Calculated properties

When Ca1 Ge5 P6 Se18 (space group Pc) (gap: HSE06, wavelength: 589, thickness: 500) is calculated with r²SCAN+rVV10 with independent particles and HSE06's gap, at long wavelengths, the long-wavelength refractive index (IPA) is 2.92 and the independent-particle birefringence Δn in the long-wavelength limit is 0.121.

When GeTe (space group P63mc) (gap: HSE06, wavelength: 589, thickness: 500) is calculated with r²SCAN with independent particles and HSE06's gap, at long wavelengths, the long-wavelength refractive index (IPA) is 2.88 and the independent-particle birefringence Δn in the long-wavelength limit is 0.500. Experimentally, GeTe (R3m) has a refractive index of 6.

We ran r²SCAN+rVV10 with independent particles and HSE06's gap, at long wavelengths on Pt1 Se1 Sn1 (space group R3) (gap: HSE06, wavelength: 589, thickness: 500) and found that its long-wavelength refractive index (IPA) is 4.35 and its independent-particle birefringence Δn in the long-wavelength limit is 0.085.

When Zn4Sn2SeS3Cl8 (space group P2/c) (gap: HSE06, wavelength: 589, thickness: 500) is calculated with r²SCAN with independent particles and HSE06's gap, at long wavelengths, the long-wavelength refractive index (IPA) is 1.97 and the independent-particle birefringence Δn in the long-wavelength limit is 0.019.

We ran r²SCAN with independent particles and HSE06's gap, at long wavelengths on Si2O3 (silicon sesquioxide) (space group R-3c) (gap: HSE06, wavelength: 589, thickness: 500) and found that its long-wavelength refractive index (IPA) is 1.61 and its independent-particle birefringence Δn in the long-wavelength limit is 0.021. In the lab, Si2O3 (phase not stated) shows a refractive index of 1.55 (film, within transparency range).